First-principles data

boron monophosphide (P6$_{3}$/mmc) / PBEsol / density 3.430 g/cm³ / mean distance to the nearest neighbour 2.163 Å / lattice constant a 3.041 Å / lattice constant c 5.051 Å / shortest distance from B to another atom 2.163 Å [experiment: BP (cubic, F-43m): density = 2.97 g/cm³]